{"compound": "TaMo₂WS₈", "space_group": "Imm2", "method": "MACE-MPA-0 (machine-learned potential)", "remark": "doubtful: it includes the strain energy of another functional's geometry", "mixing energy relative to TaMoS₄ and MoWS₄ in the P6̄m2 structure [meV atom⁻¹]": 3.425}